Simulation summary

Calculations on Bi$_2$CuS$_4$ (space group C2/m, No. 12) with MACE-MPA-0 (machine-learned potential) yield a volume of 23 Å³ per atom.
With optB88-vdW, we obtain for gallium replacing zinc in Zn$_2$Pt$_2$La (space group I4/mmm, No. 139) (25% Ga doping) a density of states within about 0.4 eV of the Fermi level of 0.491 states/eV per atom.
With HSE06, we obtain for a (101) slab of La$_4$Ca$_3$ (approx. thickness: 11 Å, orientation: {771} (parent cubic basis), substitution: Ba for outermost Ca) a calculated band gap of 0.0 eV.
Calculations on PtTi$_2$ScN (space group I4/mcm, No. 140) with PET-OMAD-S (machine-learned potential) yield an elastic constant C44 of 97.25 GPa, a Poisson's ratio (Hill average) of 0.270, a longitudinal speed of sound in a polycrystal of 6.066 km/s, a transverse speed of sound in a polycrystal of 3.408 km/s and an elastic Debye temperature of 467.4 K.
With HSE06, we obtain for Au$_2$Pd$_6$Pt(1 0 0) (space group C2/m, No. 12) (t$_{film}$ = 8.3 Å) a density of states within about 0.2 eV of the Fermi level of 0.838 states/eV per atom.
With PBEsol, we obtain for Pd$_5$Pt(0 1 0) (space group C2/m, No. 12) (t$_{film}$ = 12.4 Å) a surface energy of 2.0 J/m².
Calculations on NbTi$_2$ (space group I4/mmm, No. 139) with PBEsol yield a density of states within about 0.2 eV of the Fermi level of 1.616 states/eV per atom and a mean Fermi velocity of 2.839 10⁵ m/s.
With r2SCAN+rVV10, we obtain for germanium replacing aluminum in cubic aluminum trifluoride (sublattice concentration 1/16) a net spin moment of the cell of 1 μB and a largest spin moment on one atom of 0.345 μB.
Calculations on BiLaO$_2$I$_2$ (space group P4mm, No. 99) with evGW0@r2SCAN yield a calculated band gap of 3.0 eV.
With r2SCAN, we obtain for a neutral zirconium vacancy in ZrBa$_2$GeO$_6$ (space group Fm$\bar{3}$m, No. 225) (40-atom supercell) a mean outward shift of the defect site's first shell of neighbours of 0.142 Å and a largest shift of a host atom of 0.142 Å.
Calculations on AgSr$_5$O$_6$(0 1 0) (space group C2/m, No. 12) (t$_{film}$ = 5.3 Å) with r2SCAN yield a surface energy of 1.4 J/m².
Calculations on Zn$_2$Rh$_3$Zr(10$\bar{1}$0) (space group P$\bar{3}$m1, No. 164) (t$_{film}$ = 11.3 Å) with PBEsol yield a surface energy of 2.2 J/m².
Calculations on ordered Sn$_{0.1}$Ge$_{0.1}$Si$_{0.8}$ (space group Cm, No. 8) with PET-MAD-S 1.6 (machine-learned potential) yield a formation energy of 0.1 eV per atom.
Calculations on scandium replacing yttrium (14-fold site) in AlZn$_2$Y$_4$Mg (space group R$\bar{3}$m, No. 166) (sublattice concentration 1/16) with HSE06 (remark: doubtful: it includes the strain energy of another functional's geometry) yield a substitution energy of 0.2 eV.
Calculations on CoNiSi2 (space group P21) with PBEsol yield a formation energy of -0.6 eV per atom.
With BEEF-vdW, we obtain for V substituting for Co in C15 NbCo2 (space group Fd-3m) (1 in 16) (remark: doubtful: the average over energy may be far from the value at the Fermi level itself, and can even change the other way) a density of states within about 0.4 eV of the Fermi level of 1.531 states/eV per atom.